First-principles data

At the transition-state theory on rev-vdW-DF2//r²SCAN+rVV10 level, the reaction O-H* + Ru(chd)(CO)3 → O-Ru(CO)3(chd·H)* (Ru(chd)(CO)3 = tricarbonyl(1,3-cyclohexadiene)ruthenium) at a full inhibitor layer of (dimethylamino)trimethylsilane (bound by SiMe3(NMe2) + H* → SiC3H9* + C2H7N; 0.7 per nm²) on methylated amorphous SiO2 (a model of SiOCH), with 2.8 Si-CH3 and 1.4 OH per nm² (1.45 nm² cell, gas at 10 Pa) (remark: not checked against measurements; from a constrained structure, not a true saddle; one patch of a glass that a learned potential made; the slab may have a lower form; with estimated vibrations) shows a lg(k/s⁻¹) for the reaction starting from the adsorbed state, 250 °C of -26.3.